DFT (LDA) run on trigonal Mo4SeTe7 (P3m1) finished: hole mass (harmonic mean over directions) = 1.639 m_e
DFT (r2SCAN) run on rhombohedral TaNb4P5 (R-3m), external pressure of 6 GPa finished: volume = 15.7 Å³ per atom
PET-OMat-S (machine-learned potential) run on TiTa3B4 (Pmm2), -1.2% uniaxial strain along [001] finished: energy relative to the unstrained cell = 2.487 meV/atom, uniaxial stress, positive in tension = -6.118 GPa
DFT-PBEsol run on cubic CaNbS3 (Pm-3m) finished: formation energy = -1.22 eV per atom
PBEsol+D3(BJ) run on triclinic C14H8CuN6O2 (P-1), external pressure of 3 GPa finished: largest spin moment on one atom = 0.446 μB
PET-MAD-S 1.6 (machine-learned potential) run on rhombohedral Au2Ga2C3 (R3m) finished: lowest optical phonon at the zone centre (negative if imaginary) = -53.92 cm⁻¹
r2SCAN+rVV10 run on triclinic Zr4Pt2NiPd (P1), P1 ordering, 67% unlike pairs finished: density of states within about 0.4 eV of the Fermi level = 0.746 states/eV per atom
PBEsol+DMFT run on Cr3As2O8 (P-1), on the lattice of Cu3As2O8 finished: largest lasting moment of a d shell in the paramagnet = 3.902 μB, largest instantaneous moment of a d shell = 3.954 μB
MS0 run on monoclinic aluminium tantalate (AlTaO4) (P2_1/c) (remark: doubtful: it includes the strain energy of another functional's geometry) finished: formation energy = -3.08 eV per atom
MACE-MPA-0 (machine-learned potential) run on tetragonal CrPt9Au2 (P4/mmm) finished: shear modulus (Hill average) = 60.24 GPa, Young's modulus (Hill average) = 165.5 GPa, elastic constant C11 = 273.5 GPa, elastic constant C12 = 193.4 GPa, elastic constant C13 = 188.3 GPa, elastic constant C33 = 279.0 GPa
DFT (r2SCAN) run on CuSiPS (R3m) finished: onset of strong absorption (10 per μm) = 2.158 eV, reflectance at 589 nm = 31.12 %, refractive index at 589 nm = 3.462, extinction coefficient at 589 nm = 0.440, refractive index at 193 nm = 2.240, extinction coefficient at 193 nm = 2.223
DFT-PBEsol run on orthorhombic NaCuZrS3 (Cmcm) (remark: doubtful) finished: mean electron effective mass = 0.54 electron masses
MACE-MPA-0 (machine-learned potential) run on TiSi3NbC5 (P3m1) finished: bulk modulus = 189 GPa
r2SCAN+D3(BJ) run on trigonal NbMo3Se6Te2 (P3m1), external pressure of 4 GPa finished: volume = 20.5 Å³ per atom
DFT (r2SCAN) run on tetragonal MnCu5As (P4/mmm), external pressure of 10 GPa finished: net magnetic moment = 0.63 μB per atom
r2SCAN+D3(BJ) run on 1T-NbSe2 (P-3m1), +4.5% shear strain between [0001] and [11-20] finished: mean distance to the nearest neighbour = 2.593 Å, shortest distance from Nb to its first shell of neighbours = 2.593 Å, longest distance from Nb to its first shell of neighbours = 2.600 Å
DFT (LDA) run on AgLaPt2Al2 (P-3m1) (remark: doubtful: it includes the strain energy of another functional's geometry) finished: formation energy = -0.86 eV per atom
DFT (r2SCAN) run on CaAl2S4 (I422), -0.8% uniaxial strain along [100] (remark: doubtful) finished: mean electron effective mass = 0.55 electron masses
PET-OMat-S (machine-learned potential) run on orthorhombic Fe2Ni (Cmcm) finished: volume = 11.4 Å³ per atom
PET-OMat-S (machine-learned potential) run on tetragonal VCoGe (P4/nmm) finished: energy relative to the F-43m order = 313.8 meV/atom
EAM (force field) run on L12 TiCo3 (Pm-3m), +1.5% uniaxial deformation along [111] finished: energy relative to the unstrained cell = 1.996 meV/atom, uniaxial stress, positive in tension = 3.362 GPa
r2SCAN+rVV10 run on monoclinic CdClI (P2_1/m) finished: formation energy = -1.16 eV per atom
mBEEF run on cubic TiCu3 (Pm-3m) finished: density of states within about 0.2 eV of the Fermi level = 1.153 states/eV per atom, mean Fermi velocity = 2.761 10⁵ m/s, spin polarisation near the Fermi level = 45.21 %, largest spin moment on one atom = 1.145 μB
DFT (r2SCAN) run on orthorhombic Ga4CO4 (Cmc2_1), lattice fixed to that of Al4CO4 (remark: doubtful) finished: hole mass (harmonic mean over directions) = 0.979 m_e